* Al2 Sn1 Te1 in I-42d: HSE06+D3 mean atomic volume 29 Å³ per atom
* Al2 N1 Si1 Zr5 in Cc: r2SCAN mean atomic volume 18 Å³ per atom